DFT-HSE06 run on wurtzite GaN with Hf on 6.25% of the cation sites and compensating vacancies on 2.08% of the cation sites, stress-free, one quasi-random Ga44Hf3N48 cell (remark: not checked against measurements) finished: longitudinal sound speed along c at open circuit = 7.50 km/s
DFT (LDA) run on La-substituted wurtzite Al0.67Sc0.33N (16.7% cation-site substitution), (0001) growth plane, +1% biaxial strain, disorder represented by a single quasi-random Al24Sc16La8N48 supercell (remark: not checked against measurements) finished: longitudinal sound speed along c at open circuit = 7.12 km/s
DFT (LDA) run on wurtzite Al0.75Sc0.25N with O on 6.25% of the anion sites and compensating vacancies on 2.08% of the cation sites, (0001) film at +3% biaxial strain, one quasi-random Al35Sc12N45O3 cell (remark: not checked against measurements) finished: longitudinal sound speed along c at open circuit = 8.41 km/s
DFT-r2SCAN run on Dy-substituted wurtzite GaN (33.3% cation-site substitution), fully relaxed, single Ga32Dy16N48 SQS (remark: not checked against measurements) finished: longitudinal sound speed along c at open circuit = 5.82 km/s
DFT-PBEsol run on In-substituted wurtzite GaN (16.7% cation-site substitution), (0001) growth plane, 0% biaxial strain, disorder represented by a single quasi-random Ga40In8N48 supercell (remark: not checked against measurements) finished: longitudinal sound speed along c at open circuit = 7.45 km/s
DFT (LDA) run on Li and Al co-doped wurtzite ZnO (4.17% and 4.17% of cation sites, respectively), fully relaxed, single Zn44Li2Al2O48 SQS (remark: not checked against measurements) finished: longitudinal sound speed along c at open circuit = 6.57 km/s
r2SCAN+rVV10 run on Lu-substituted wurtzite AlN (33.3% cation-site substitution), (0001) growth plane, 0% biaxial strain, disorder represented by a single quasi-random Al32Lu16N48 supercell (remark: not checked against measurements) finished: longitudinal sound speed along c at open circuit = 6.63 km/s
DFT-r2SCAN run on Li and Hf co-doped wurtzite AlN (4.17% and 8.33% of cation sites, respectively), fully relaxed, single Al42Hf4Li2N48 SQS finished: longitudinal sound speed along c at open circuit = 9.23 km/s
DFT-r2SCAN run on Ca and Hf co-doped wurtzite AlN (8.33% and 8.33% of cation sites, respectively), fully relaxed, single Al40Ca4Hf4N48 SQS finished: longitudinal sound speed along c at open circuit = 8.89 km/s
DFT (LDA) run on Gd-substituted wurtzite Al0.75Sc0.25N (8.33% cation-site substitution), fully relaxed, single Al32Sc12Gd4N48 SQS finished: longitudinal sound speed along c at open circuit = 8.09 km/s
r2SCAN+rVV10 run on In and Lu co-doped wurtzite AlN (4.17% and 4.17% of cation sites, respectively), fully relaxed, single Al44In2Lu2N48 SQS finished: longitudinal sound speed along c at open circuit = 9.85 km/s
DFT-PBEsol run on In-substituted wurtzite Al0.75Sc0.25N (12.5% cation-site substitution), fully relaxed, single Al30Sc12In6N48 SQS finished: longitudinal sound speed along c at open circuit = 8.17 km/s
DFT-r2SCAN run on wurtzite Al0.67Sc0.33N with As on 2.08% of the anion sites, stress-free, one quasi-random Al32Sc16N47As cell finished: longitudinal sound speed along c at open circuit = 8.80 km/s
DFT-r2SCAN run on Mg and Si co-doped wurtzite AlN (8.33% and 8.33% of cation sites, respectively), (0001) growth plane, -1% biaxial strain, disorder represented by a single quasi-random Al40Mg4Si4N48 supercell (remark: not checked against measurements) finished: longitudinal sound speed along c at open circuit = 11.16 km/s
r2SCAN+rVV10 run on wurtzite Al0.75Sc0.25N with La on 16.7% of the cation sites, (0001) film at -2% biaxial strain, one quasi-random Al28Sc12La8N48 cell (remark: not checked against measurements) finished: longitudinal sound speed along c at open circuit = 7.89 km/s
DFT-r2SCAN run on Li and In co-doped wurtzite ZnO (25% and 25% of cation sites, respectively), fully relaxed, single Zn24Li12In12O48 SQS (remark: not checked against measurements) finished: longitudinal sound speed along c at open circuit = 4.94 km/s
DFT-HSE06 run on Ca-substituted wurtzite ZnS (16.7% cation-site substitution), fully relaxed, single Zn40Ca8S48 SQS (remark: not checked against measurements) finished: longitudinal sound speed along c at open circuit = 5.17 km/s
r2SCAN+rVV10 run on w-Al0.75Sc0.25N with 6.25% Hf and 2.08% compensating vacancies on the cation sublattice, (0001) growth plane, -2% biaxial strain, disorder represented by a single quasi-random Al32Sc12Hf3N48 supercell (remark: not checked against measurements) finished: longitudinal sound speed along c at open circuit = 8.48 km/s
DFT-HSE06 run on Mg and Zr co-doped wurtzite GaN (25% and 25% of cation sites, respectively), fully relaxed, single Ga24Mg12Zr12N48 SQS (remark: not checked against measurements) finished: longitudinal sound speed along c at open circuit = 6.62 km/s
DFT (LDA) run on Y-substituted wurtzite Al0.67Sc0.33N (8.33% cation-site substitution), (0001) growth plane, -1% biaxial strain, disorder represented by a single quasi-random Al28Sc16Y4N48 supercell (remark: not checked against measurements) finished: longitudinal sound speed along c at open circuit = 8.23 km/s
DFT-r2SCAN run on Ca and Sn co-doped wurtzite GaN (8.33% and 8.33% of cation sites, respectively), fully relaxed, single Ga40Ca4Sn4N48 SQS (remark: not checked against measurements) finished: longitudinal sound speed along c at open circuit = 7.43 km/s
r2SCAN+rVV10 run on In-substituted wurtzite GaN (8.33% cation-site substitution), (0001) growth plane, -3% biaxial strain, disorder represented by a single quasi-random Ga44In4N48 supercell (remark: not checked against measurements) finished: longitudinal sound speed along c at open circuit = 8.31 km/s
DFT-r2SCAN run on wurtzite AlN with O on 6.25% of the anion sites and compensating vacancies on 2.08% of the cation sites, (0001) film at -3% biaxial strain, Al47N45O3 cell (remark: not checked against measurements) finished: longitudinal sound speed along c at open circuit = 11.67 km/s
DFT (LDA) run on wurtzite AlN with La on 33.3% of the cation sites, (0001) film at -3% biaxial strain, one quasi-random Al32La16N48 cell (remark: not checked against measurements) finished: longitudinal sound speed along c at open circuit = 7.04 km/s
DFT (LDA) run on Mg and Ta co-doped wurtzite GaN (4.17% and 2.08% of cation sites, respectively), fully relaxed, single Ga45Mg2TaN48 SQS (remark: not checked against measurements) finished: longitudinal sound speed along c at open circuit = 7.88 km/s
DFT-r2SCAN run on Gd-substituted wurtzite AlN (33.3% cation-site substitution), (0001) growth plane, +3% biaxial strain, disorder represented by a single quasi-random Al32Gd16N48 supercell (remark: not checked against measurements) finished: longitudinal sound speed along c at open circuit = 6.81 km/s
DFT-PBEsol run on La-substituted wurtzite Al0.75Sc0.25N (8.33% cation-site substitution), (0001) growth plane, -2% biaxial strain, disorder represented by a single quasi-random Al32Sc12La4N48 supercell (remark: not checked against measurements) finished: longitudinal sound speed along c at open circuit = 8.33 km/s
DFT-HSE06 run on wurtzite polymorph of Ga0.75Sc0.25N with 4.17 vacancies per 100 cation sites charge-balanced by 4.17 vacancies per 100 N sites, fully relaxed, single Ga34Sc12N46 SQS (remark: not checked against measurements) finished: longitudinal sound speed along c at open circuit = 7.03 km/s
r2SCAN+rVV10 run on B and Gd co-doped wurtzite AlN (4.17% and 4.17% of cation sites, respectively), fully relaxed, single Al44B2Gd2N48 SQS finished: longitudinal sound speed along c at open circuit = 10.41 km/s
r2SCAN+rVV10 run on boron-doped wurtzite AlN (16.7% of cation sites) with dopants filling consecutive basal planes in turn, Al40B8N48 supercell, zero stress finished: longitudinal sound speed along c at open circuit = 11.56 km/s
r2SCAN+rVV10 run on wurtzite GaN with In on 25% of the cation sites, stress-free, one quasi-random Ga36In12N48 cell (remark: not checked against measurements) finished: longitudinal sound speed along c at open circuit = 7.40 km/s
DFT-r2SCAN run on wurtzite GaN with Li on 2.08% of the cation sites and Hf on 4.17% of the cation sites, stress-free, one quasi-random Ga45Hf2LiN48 cell (remark: not checked against measurements) finished: longitudinal sound speed along c at open circuit = 7.67 km/s